Computed values

Calculations on alpha-MgH2 with DFT-r2SCAN yield an EFG Vzz (Mg) of 0.63 ×10²¹ V/m², a ηQ(Mg) of 0.99, a size of the Mg NMR quadrupolar coupling CQ of 3.03 MHz, a maximum magnesium nuclear quadrupole resonance (NQR) frequency of 0.802 MHz, an EFG Vzz (H) of -0.54 ×10²¹ V/m² and a ηQ(H) of 0.59. With DFT-r2SCAN, we obtain for CaRhZn2Ga (space group Imm2) an EFG Vzz (Ga) of 4.33 ×10²¹ V/m², a ηQ(Ga) of 0.26, a size of the Ga NMR quadrupolar coupling CQ of 17.9 MHz and a maximum gallium nuclear quadrupole resonance (NQR) frequency of 9.04 MHz. Calculations on monoclinic FeCoGeSi (space group P21) with DFT-r2SCAN yield an EFG Vzz (Ge) of -6.74 ×10²¹ V/m², a ηQ(Ge) of 0.43, a size of the Ge NMR quadrupolar coupling CQ of 32.0 MHz, a maximum germanium nuclear quadrupole resonance (NQR) frequency of 5.25 MHz, an EFG Vzz (Si) of -3.63 ×10²¹ V/m² and a ηQ(Si) of 0.23. Calculations on tetragonal lanthanum palladium copper silicide La2Pd4CuSi3 (space group P-4m2) with DFT-r2SCAN yield an EFG Vzz (La) of -4.43 ×10²¹ V/m², a ηQ(La) of 0.02, a size of the La NMR quadrupolar coupling CQ of 22.1 MHz, a maximum lanthanum nuclear quadrupole resonance (NQR) frequency of 4.73 MHz, an EFG Vzz (Cu) of 4.47 ×10²¹ V/m² and a ηQ(Cu) of 0.00. Calculations on SrCaSiO4 (space group P21/m) with DFT-r2SCAN yield an EFG Vzz (Sr) of -6.42 ×10²¹ V/m², a ηQ(Sr) of 0.54, a size of the Sr NMR quadrupolar coupling CQ of 47.4 MHz, a maximum strontium nuclear quadrupole resonance (NQR) frequency of 7.70 MHz, an EFG Vzz (Ca) of -2.69 ×10²¹ V/m² and a ηQ(Ca) of 0.54. With r2SCAN+U, we obtain for orthorhombic manganese platinum chromium oxide MnPtCr2O8 (space group Cmmm) an EFG Vzz (Mn) of 2.29 ×10²¹ V/m², a ηQ(Mn) of 0.88, a size of the Mn NMR quadrupolar coupling CQ of 18.2 MHz, a maximum manganese nuclear quadrupole resonance (NQR) frequency of 4.92 MHz, an EFG Vzz (Cr) of -4.42 ×10²¹ V/m² and a ηQ(Cr) of 0.58. With r2SCAN+rVV10, we obtain for monoclinic strontium lanthanum copper telluride SrLaCuTe3 (space group P21/m) an EFG Vzz (Sr) of -1.78 ×10²¹ V/m², a ηQ(Sr) of 0.78, a size of the Sr NMR quadrupolar coupling CQ of 13.2 MHz, a maximum strontium nuclear quadrupole resonance (NQR) frequency of 2.08 MHz, an EFG Vzz (La) of -1.96 ×10²¹ V/m² and a ηQ(La) of 0.26. Calculations on trigonal Sc2ZrZn3 intermetallic (space group P-3m1) with DFT-r2SCAN yield an EFG Vzz (Sc) of 0.45 ×10²¹ V/m², a ηQ(Sc) of 0.01, a size of the Sc NMR quadrupolar coupling CQ of 2.39 MHz, a maximum scandium nuclear quadrupole resonance (NQR) frequency of 0.513 MHz, an EFG Vzz (Zr) of -2.85 ×10²¹ V/m² and a ηQ(Zr) of 0.05. With DFT-r2SCAN, we obtain for monoclinic ordered Cd0.5Zn0.5O (space group P21) an EFG Vzz (Cd) of -8.10 ×10²¹ V/m², a ηQ(Cd) of 0.96, an EFG Vzz (Zn) of 4.04 ×10²¹ V/m², a ηQ(Zn) of 0.87, a size of the Zn NMR quadrupolar coupling CQ of 11.9 MHz and a maximum zinc nuclear quadrupole resonance (NQR) frequency of 3.22 MHz. Calculations on monoclinic Cs6HI3Cl2 (space group C2/m) with r2SCAN+rVV10 yield an EFG Vzz (H) of -0.014 ×10²¹ V/m², a ηQ(H) of 0.45, a size of the H NMR quadrupolar coupling CQ of 0.0010 MHz, a maximum hydrogen nuclear quadrupole resonance (NQR) frequency of 0.0008 MHz, an EFG Vzz (Cl) of -0.66 ×10²¹ V/m² and a ηQ(Cl) of 0.03. With DFT-r2SCAN, we obtain for orthorhombic LaPtGa intermetallic (space group Pnma) an EFG Vzz (La) of 5.80 ×10²¹ V/m², a ηQ(La) of 0.49, a size of the La NMR quadrupolar coupling CQ of 28.9 MHz, a maximum lanthanum nuclear quadrupole resonance (NQR) frequency of 6.04 MHz, an EFG Vzz (Ga) of 4.72 ×10²¹ V/m² and a ηQ(Ga) of 0.59. Calculations on K3SiSe3 (space group C2/m) with r2SCAN+rVV10 yield an EFG Vzz (Si) of -2.67 ×10²¹ V/m² and a ηQ(Si) of 0.02.